Within PBEsol, manganese diffusion along the coincidence-site-lattice interface between copper (111) and nitrogen-terminated TiN(111) (4:3 coincidence cell, rotation angle 30°, TiN strained by -2.4% and -2.4%) (remark: the same calculation in r2SCAN missed its lab check; an idealized interface) is found to have an Em(Mn_Cu–V_Cu) along [-101] of 1.06 eV and an Em(Mn_Cu–V_Cu) along [1-21] of 1.06 eV.